Computed values

- tetragonal TaVPt₆ in P4/mmm: DFT (r2SCAN) states at Fermi level with spin-orbit coupling 0.36 per eV per atom, cohesive energy with spin-orbit coupling 5.98 eV/atom
- monoclinic Fe₄O₅F₃ in Pc: hybrid DFT (HSE06) calculated least direct gap 2.11 eV
- orthorhombic Gd₂YPt₂CuIn₃ in Amm2: DFT (r2SCAN) states at Fermi level with spin-orbit coupling 0.52 per eV per atom
- trigonal LaRhIrO₆ in P3̄1c: DFT (r2SCAN) electron effective mass 8.20 electron masses